Computed values

Formula, Space group, Method, Net moment [μB per atom], expt.
Au2 Mn1, I4/mmm, r2SCAN, 1.40, "saturation moment per atom 1.16 μB (tetragonal, in a saturating field, field-induced ferromagnetic state, extrapolated to infinite field and 0 K, magnetization)"
Re1 S4 W1, P-6m2, rev-vdW-DF2, 0.06, -